Relaxed structures from a DFT study of an ordered alloy with Te on 1 of 16 W sites in W (Im-3m); neutral W15Te cell of symmetry Pm-3m, in tension along [100]

They can include metastable forms, forms that only their symmetry keeps from distorting, and reference structures, such as a clean host or a free molecule. Many lattices were held, and may come from another functional.

The crystal with its guest (W15Te), relaxed in r2SCAN with the lattice free:
{"group": "Pm-3m", "cell": {"a": 6.361}, "sites": [["Te", "1a", 0, 0, 0], ["W", "1b", 0.5, 0.5, 0.5], ["W", "3c", 0, 0.5, 0.5], ["W", "3d", 0, 0, 0.5], ["W", "8g", 0.2533, 0.2533, 0.2533]]}

The crystal with its guest (W15Te), relaxed in r2SCAN with its tensile strain held at 1% and its other strains free:
{"group": "P4/mmm", "cell": {"a": 6.341, "c": 6.424}, "sites": [["Te", "1a", 0, 0, 0], ["W", "1b", 0, 0, 0.5], ["W", "1c", 0.5, 0.5, 0], ["W", "1d", 0.5, 0.5, 0.5], ["W", "2e", 0, 0.5, 0.5], ["W", "2f", 0, 0.5, 0], ["W", "8r", 0.2532, 0.2532, 0.2535]]}

The crystal with its guest (W15Te), relaxed in r2SCAN with its tensile strain held at 2.5% and its other strains free:
{"group": "P4/mmm", "cell": {"a": 6.311, "c": 6.52}, "sites": [["Te", "1a", 0, 0, 0], ["W", "1b", 0, 0, 0.5], ["W", "1c", 0.5, 0.5, 0], ["W", "1d", 0.5, 0.5, 0.5], ["W", "2e", 0, 0.5, 0.5], ["W", "2f", 0, 0.5, 0], ["W", "8r", 0.2531, 0.2531, 0.2539]]}

The crystal with its guest (W15Te), relaxed in r2SCAN with its tensile strain held at 5% and its other strains free:
{"group": "P4/mmm", "cell": {"a": 6.26, "c": 6.679}, "sites": [["Te", "1a", 0, 0, 0], ["W", "1b", 0, 0, 0.5], ["W", "1c", 0.5, 0.5, 0], ["W", "1d", 0.5, 0.5, 0.5], ["W", "2e", 0, 0.5, 0.5], ["W", "2f", 0, 0.5, 0], ["W", "8r", 0.2528, 0.2528, 0.2546]]}

The crystal with its guest (W15Te), relaxed in r2SCAN with its tensile strain held at 7.5% and its other strains free:
{"group": "P4/mmm", "cell": {"a": 6.212, "c": 6.838}, "sites": [["Te", "1a", 0, 0, 0], ["W", "1b", 0, 0, 0.5], ["W", "1c", 0.5, 0.5, 0], ["W", "1d", 0.5, 0.5, 0.5], ["W", "2e", 0, 0.5, 0.5], ["W", "2f", 0, 0.5, 0], ["W", "8r", 0.2526, 0.2526, 0.2553]]}

The crystal with its guest (W15Te), relaxed in r2SCAN with its tensile strain held at 10% and its other strains free:
{"group": "P4/mmm", "cell": {"a": 6.163, "c": 6.997}, "sites": [["Te", "1a", 0, 0, 0], ["W", "1b", 0, 0, 0.5], ["W", "1c", 0.5, 0.5, 0], ["W", "1d", 0.5, 0.5, 0.5], ["W", "2e", 0, 0.5, 0.5], ["W", "2f", 0, 0.5, 0], ["W", "8r", 0.2525, 0.2525, 0.2563]]}

The crystal with its guest (W15Te), relaxed in r2SCAN with its tensile strain held at 12.5% and its other strains free:
{"group": "P4/mmm", "cell": {"a": 6.112, "c": 7.156}, "sites": [["Te", "1a", 0, 0, 0], ["W", "1b", 0, 0, 0.5], ["W", "1c", 0.5, 0.5, 0], ["W", "1d", 0.5, 0.5, 0.5], ["W", "2e", 0, 0.5, 0.5], ["W", "2f", 0, 0.5, 0], ["W", "8r", 0.2523, 0.2523, 0.2576]]}

The crystal with its guest (W15Te), relaxed in r2SCAN with its tensile strain held at 17.5% and its other strains free:
{"group": "P4/mmm", "cell": {"a": 5.995, "c": 7.474}, "sites": [["Te", "1a", 0, 0, 0], ["W", "1b", 0, 0, 0.5], ["W", "1c", 0.5, 0.5, 0], ["W", "1d", 0.5, 0.5, 0.5], ["W", "2e", 0, 0.5, 0.5], ["W", "2f", 0, 0.5, 0], ["W", "8r", 0.2529, 0.2529, 0.2589]]}

The crystal with its guest (W15Te), relaxed in r2SCAN with its tensile strain held at 16.25% and its other strains free:
{"group": "P4/mmm", "cell": {"a": 6.028, "c": 7.394}, "sites": [["Te", "1a", 0, 0, 0], ["W", "1b", 0, 0, 0.5], ["W", "1c", 0.5, 0.5, 0], ["W", "1d", 0.5, 0.5, 0.5], ["W", "2e", 0, 0.5, 0.5], ["W", "2f", 0, 0.5, 0], ["W", "8r", 0.2526, 0.2526, 0.259]]}

The crystal with its guest (W15Te), relaxed in r2SCAN with its tensile strain held at 15% and its other strains free:
{"group": "P4/mmm", "cell": {"a": 6.056, "c": 7.315}, "sites": [["Te", "1a", 0, 0, 0], ["W", "1b", 0, 0, 0.5], ["W", "1c", 0.5, 0.5, 0], ["W", "1d", 0.5, 0.5, 0.5], ["W", "2e", 0, 0.5, 0.5], ["W", "2f", 0, 0.5, 0], ["W", "8r", 0.2524, 0.2524, 0.2586]]}

The crystal with its guest (W15Te), relaxed in PBEsol with the lattice free:
{"group": "Pm-3m", "cell": {"a": 6.337}, "sites": [["Te", "1a", 0, 0, 0], ["W", "1b", 0.5, 0.5, 0.5], ["W", "3c", 0, 0.5, 0.5], ["W", "3d", 0, 0, 0.5], ["W", "8g", 0.2532, 0.2532, 0.2532]]}

The crystal with its guest (W15Te), relaxed in PBEsol with its tensile strain held at 1% and its other strains free:
{"group": "P4/mmm", "cell": {"a": 6.316, "c": 6.4}, "sites": [["Te", "1a", 0, 0, 0], ["W", "1b", 0, 0, 0.5], ["W", "1c", 0.5, 0.5, 0], ["W", "1d", 0.5, 0.5, 0.5], ["W", "2e", 0, 0.5, 0.5], ["W", "2f", 0, 0.5, 0], ["W", "8r", 0.2532, 0.2532, 0.2535]]}

The crystal with its guest (W15Te), relaxed in PBEsol with its tensile strain held at 2.5% and its other strains free:
{"group": "P4/mmm", "cell": {"a": 6.285, "c": 6.495}, "sites": [["Te", "1a", 0, 0, 0], ["W", "1b", 0, 0, 0.5], ["W", "1c", 0.5, 0.5, 0], ["W", "1d", 0.5, 0.5, 0.5], ["W", "2e", 0, 0.5, 0.5], ["W", "2f", 0, 0.5, 0], ["W", "8r", 0.253, 0.253, 0.2538]]}

The crystal with its guest (W15Te), relaxed in PBEsol with its tensile strain held at 5% and its other strains free:
{"group": "P4/mmm", "cell": {"a": 6.235, "c": 6.654}, "sites": [["Te", "1a", 0, 0, 0], ["W", "1b", 0, 0, 0.5], ["W", "1c", 0.5, 0.5, 0], ["W", "1d", 0.5, 0.5, 0.5], ["W", "2e", 0, 0.5, 0.5], ["W", "2f", 0, 0.5, 0], ["W", "8r", 0.2528, 0.2528, 0.2544]]}

The crystal with its guest (W15Te), relaxed in PBEsol with its tensile strain held at 7.5% and its other strains free:
{"group": "P4/mmm", "cell": {"a": 6.185, "c": 6.812}, "sites": [["Te", "1a", 0, 0, 0], ["W", "1b", 0, 0, 0.5], ["W", "1c", 0.5, 0.5, 0], ["W", "1d", 0.5, 0.5, 0.5], ["W", "2e", 0, 0.5, 0.5], ["W", "2f", 0, 0.5, 0], ["W", "8r", 0.2525, 0.2525, 0.2551]]}

The crystal with its guest (W15Te), relaxed in PBEsol with its tensile strain held at 10% and its other strains free:
{"group": "P4/mmm", "cell": {"a": 6.135, "c": 6.971}, "sites": [["Te", "1a", 0, 0, 0], ["W", "1b", 0, 0, 0.5], ["W", "1c", 0.5, 0.5, 0], ["W", "1d", 0.5, 0.5, 0.5], ["W", "2e", 0, 0.5, 0.5], ["W", "2f", 0, 0.5, 0], ["W", "8r", 0.2524, 0.2524, 0.2561]]}

The crystal with its guest (W15Te), relaxed in PBEsol with its tensile strain held at 12.5% and its other strains free:
{"group": "P4/mmm", "cell": {"a": 6.08, "c": 7.129}, "sites": [["Te", "1a", 0, 0, 0], ["W", "1b", 0, 0, 0.5], ["W", "1c", 0.5, 0.5, 0], ["W", "1d", 0.5, 0.5, 0.5], ["W", "2e", 0, 0.5, 0.5], ["W", "2f", 0, 0.5, 0], ["W", "8r", 0.2522, 0.2522, 0.2574]]}

The crystal with its guest (W15Te), relaxed in PBEsol with its tensile strain held at 15% and its other strains free:
{"group": "P4/mmm", "cell": {"a": 6.023, "c": 7.287}, "sites": [["Te", "1a", 0, 0, 0], ["W", "1b", 0, 0, 0.5], ["W", "1c", 0.5, 0.5, 0], ["W", "1d", 0.5, 0.5, 0.5], ["W", "2e", 0, 0.5, 0.5], ["W", "2f", 0, 0.5, 0], ["W", "8r", 0.2525, 0.2525, 0.2585]]}

The crystal with its guest (W15Te), relaxed in PBEsol with its tensile strain held at 17.5% and its other strains free:
{"group": "P4/mmm", "cell": {"a": 5.954, "c": 7.446}, "sites": [["Te", "1a", 0, 0, 0], ["W", "1b", 0, 0, 0.5], ["W", "1c", 0.5, 0.5, 0], ["W", "1d", 0.5, 0.5, 0.5], ["W", "2e", 0, 0.5, 0.5], ["W", "2f", 0, 0.5, 0], ["W", "8r", 0.2532, 0.2532, 0.2576]]}

The crystal with its guest (W15Te), relaxed in PBEsol with its tensile strain held at 16.25% and its other strains free:
{"group": "P4/mmm", "cell": {"a": 5.991, "c": 7.367}, "sites": [["Te", "1a", 0, 0, 0], ["W", "1b", 0, 0, 0.5], ["W", "1c", 0.5, 0.5, 0], ["W", "1d", 0.5, 0.5, 0.5], ["W", "2e", 0, 0.5, 0.5], ["W", "2f", 0, 0.5, 0], ["W", "8r", 0.2528, 0.2528, 0.2581]]}

The crystal with its guest (W15Te), relaxed in PBEsol with its tensile strain held at 15.62% and its other strains free:
{"group": "P4/mmm", "cell": {"a": 6.008, "c": 7.327}, "sites": [["Te", "1a", 0, 0, 0], ["W", "1b", 0, 0, 0.5], ["W", "1c", 0.5, 0.5, 0], ["W", "1d", 0.5, 0.5, 0.5], ["W", "2e", 0, 0.5, 0.5], ["W", "2f", 0, 0.5, 0], ["W", "8r", 0.2526, 0.2526, 0.2583]]}

The crystal with its guest (W15Te), relaxed in PBEsol with its tensile strain held at 13.81% and its other strains free:
{"group": "P4/mmm", "cell": {"a": 6.05, "c": 7.212}, "sites": [["Te", "1a", 0, 0, 0], ["W", "1b", 0, 0, 0.5], ["W", "1c", 0.5, 0.5, 0], ["W", "1d", 0.5, 0.5, 0.5], ["W", "2e", 0, 0.5, 0.5], ["W", "2f", 0, 0.5, 0], ["W", "8r", 0.2523, 0.2523, 0.2579]]}

The crystal with its guest (W15Te), relaxed in RPBE with the lattice free:
{"group": "Pm-3m", "cell": {"a": 6.423}, "sites": [["Te", "1a", 0, 0, 0], ["W", "1b", 0.5, 0.5, 0.5], ["W", "3c", 0, 0.5, 0.5], ["W", "3d", 0, 0, 0.5], ["W", "8g", 0.2533, 0.2533, 0.2533]]}

The crystal with its guest (W15Te), relaxed in RPBE with its tensile strain held at 1% and its other strains free:
{"group": "P4/mmm", "cell": {"a": 6.403, "c": 6.488}, "sites": [["Te", "1a", 0, 0, 0], ["W", "1b", 0, 0, 0.5], ["W", "1c", 0.5, 0.5, 0], ["W", "1d", 0.5, 0.5, 0.5], ["W", "2e", 0, 0.5, 0.5], ["W", "2f", 0, 0.5, 0], ["W", "8r", 0.2533, 0.2533, 0.2536]]}

The crystal with its guest (W15Te), relaxed in RPBE with its tensile strain held at 2.5% and its other strains free:
{"group": "P4/mmm", "cell": {"a": 6.372, "c": 6.584}, "sites": [["Te", "1a", 0, 0, 0], ["W", "1b", 0, 0, 0.5], ["W", "1c", 0.5, 0.5, 0], ["W", "1d", 0.5, 0.5, 0.5], ["W", "2e", 0, 0.5, 0.5], ["W", "2f", 0, 0.5, 0], ["W", "8r", 0.2532, 0.2532, 0.2539]]}

The crystal with its guest (W15Te), relaxed in RPBE with its tensile strain held at 5% and its other strains free:
{"group": "P4/mmm", "cell": {"a": 6.32, "c": 6.745}, "sites": [["Te", "1a", 0, 0, 0], ["W", "1b", 0, 0, 0.5], ["W", "1c", 0.5, 0.5, 0], ["W", "1d", 0.5, 0.5, 0.5], ["W", "2e", 0, 0.5, 0.5], ["W", "2f", 0, 0.5, 0], ["W", "8r", 0.2528, 0.2528, 0.2546]]}

The crystal with its guest (W15Te), relaxed in RPBE with its tensile strain held at 7.5% and its other strains free:
{"group": "P4/mmm", "cell": {"a": 6.27, "c": 6.905}, "sites": [["Te", "1a", 0, 0, 0], ["W", "1b", 0, 0, 0.5], ["W", "1c", 0.5, 0.5, 0], ["W", "1d", 0.5, 0.5, 0.5], ["W", "2e", 0, 0.5, 0.5], ["W", "2f", 0, 0.5, 0], ["W", "8r", 0.2525, 0.2525, 0.2553]]}

The crystal with its guest (W15Te), relaxed in RPBE with its tensile strain held at 10% and its other strains free:
{"group": "P4/mmm", "cell": {"a": 6.219, "c": 7.066}, "sites": [["Te", "1a", 0, 0, 0], ["W", "1b", 0, 0, 0.5], ["W", "1c", 0.5, 0.5, 0], ["W", "1d", 0.5, 0.5, 0.5], ["W", "2e", 0, 0.5, 0.5], ["W", "2f", 0, 0.5, 0], ["W", "8r", 0.2525, 0.2525, 0.2564]]}

The crystal with its guest (W15Te), relaxed in RPBE with its tensile strain held at 12.5% and its other strains free:
{"group": "P4/mmm", "cell": {"a": 6.165, "c": 7.226}, "sites": [["Te", "1a", 0, 0, 0], ["W", "1b", 0, 0, 0.5], ["W", "1c", 0.5, 0.5, 0], ["W", "1d", 0.5, 0.5, 0.5], ["W", "2e", 0, 0.5, 0.5], ["W", "2f", 0, 0.5, 0], ["W", "8r", 0.2524, 0.2524, 0.2578]]}

The crystal with its guest (W15Te), relaxed in RPBE with its tensile strain held at 15% and its other strains free:
{"group": "P4/mmm", "cell": {"a": 6.108, "c": 7.387}, "sites": [["Te", "1a", 0, 0, 0], ["W", "1b", 0, 0, 0.5], ["W", "1c", 0.5, 0.5, 0], ["W", "1d", 0.5, 0.5, 0.5], ["W", "2e", 0, 0.5, 0.5], ["W", "2f", 0, 0.5, 0], ["W", "8r", 0.2525, 0.2525, 0.2591]]}

The crystal with its guest (W15Te), relaxed in RPBE with its tensile strain held at 17.5% and its other strains free:
{"group": "P4/mmm", "cell": {"a": 6.041, "c": 7.548}, "sites": [["Te", "1a", 0, 0, 0], ["W", "1b", 0, 0, 0.5], ["W", "1c", 0.5, 0.5, 0], ["W", "1d", 0.5, 0.5, 0.5], ["W", "2e", 0, 0.5, 0.5], ["W", "2f", 0, 0.5, 0], ["W", "8r", 0.2532, 0.2532, 0.2586]]}

The crystal with its guest (W15Te), relaxed in RPBE with its tensile strain held at 16.25% and its other strains free:
{"group": "P4/mmm", "cell": {"a": 6.077, "c": 7.467}, "sites": [["Te", "1a", 0, 0, 0], ["W", "1b", 0, 0, 0.5], ["W", "1c", 0.5, 0.5, 0], ["W", "1d", 0.5, 0.5, 0.5], ["W", "2e", 0, 0.5, 0.5], ["W", "2f", 0, 0.5, 0], ["W", "8r", 0.2529, 0.2529, 0.259]]}

The crystal with its guest (W15Te), relaxed in RPBE with its tensile strain held at 14.04% and its other strains free:
{"group": "P4/mmm", "cell": {"a": 6.13, "c": 7.325}, "sites": [["Te", "1a", 0, 0, 0], ["W", "1b", 0, 0, 0.5], ["W", "1c", 0.5, 0.5, 0], ["W", "1d", 0.5, 0.5, 0.5], ["W", "2e", 0, 0.5, 0.5], ["W", "2f", 0, 0.5, 0], ["W", "8r", 0.2525, 0.2525, 0.2585]]}
